| formula | system | method | remark | result |
|---|---|---|---|---|
| bare Si(100) p(2×2) surface with tilted dimers | C atom (bonded to 3 H and O; one of 4 alike) of intact adsorbed Ti(OMe)4, adsorption density 0.85 nm⁻² | r2SCAN+rVV10 | - | length of the C–H bond 1.09 angstrom; length of the C–O bond 1.40 angstrom; z coordinate relative to the highest non-hydrogen atom of the slab without adsorbate 3.3 angstrom |
| α-cristobalite SiO2(101) slab with single (Q3) silanols at a coverage of 4.9 nm⁻² | C atom (in a molecule with no bond to the surface; bonded to H, 2 C and Ru; C-C 1.44 to 1.52 Å, C-Ru 2.16 Å; one of 4 alike) of intact adsorbed (benzene)(1,3-cyclohexadiene)ruthenium, adsorption density 0.61 nm⁻² | r2SCAN+rVV10 | - | length of the C–H bond 1.09 angstrom; z coordinate relative to the highest non-hydrogen atom of the slab without adsorbate 1.9 angstrom |
| clean Mo(110) | C atom (bonded to H and 2 N, and to 2 Mo of the surface) of intact adsorbed 1,2,4-triazole, adsorption density 0.89 nm⁻² | r2SCAN+rVV10 | - | length of the C–H bond 1.10 angstrom; length of the shortest carbon–nitrogen bond 1.42 angstrom; longest C–N bond length 1.49 angstrom; adsorbate–surface C–Mo bond length 2.42 angstrom; z coordinate relative to the highest non-hydrogen atom of the slab without adsorbate 1.9 angstrom |
| bare TiN(100) | C atom (bonded to 3 H and C) of intact adsorbed EtOH, coverage 0.86 per nm² | r2SCAN+rVV10 | - | length of the C–H bond 1.09 angstrom; bond length d(C-C) 1.51 angstrom; z coordinate relative to the highest non-hydrogen atom of the slab without adsorbate 3.4 angstrom |
| hydroxylated monoclinic HfO2(-111), with 2.3 terminal OH and 2.3 bridging OH per nm² | C atom (bonded to H and 2 C; one of 5 alike) of intact adsorbed aniline, coverage 0.76 per nm² | r2SCAN+rVV10 | - | length of the C–H bond 1.09 angstrom; bond length d(C-C) 1.39 angstrom; z coordinate relative to the highest non-hydrogen atom of the slab without adsorbate 1.9 angstrom |
| Ru(0001) surface with a 1/4 ML p(2×2) oxygen adlayer in hcp hollow sites | C atom (bonded to 3 H and C) of intact adsorbed EtOH, adsorption density 0.99 nm⁻² | r2SCAN+rVV10 | - | length of the C–H bond 1.09 angstrom; bond length d(C-C) 1.51 angstrom; z coordinate relative to the highest non-hydrogen atom of the slab without adsorbate 2.6 angstrom |
| clean RuAl(110) | C atom (in C8H12Pt; bonded to 3 H and Pt) of reacted Pt(MeCp)Me3 (split into C8H12Pt (on Al and Ru), CH3 (on Al and Ru) and H (on Ru)), adsorption density 1.00 nm⁻² | r2SCAN+rVV10 | other products may be lower | length of the C–H bond 1.09 angstrom; length of the C–Pt bond 2.10 angstrom; z coordinate relative to the highest non-hydrogen atom of the slab without adsorbate 3.8 angstrom |
| clean Ir(111) | C atom (in CH3; bonded to 3 H, and to Ir of the surface) of the adsorbed product of the step NMe2* → NMe* + CH3* (earlier: NMe2 is adsorbed alone), adsorption density 0.98 nm⁻² | r2SCAN+rVV10 | the product may have lower forms | length of the C–H bond 1.09 angstrom; adsorbate–surface C–Ir bond length 2.11 angstrom; z coordinate relative to the highest non-hydrogen atom of the slab without adsorbate 2.2 angstrom |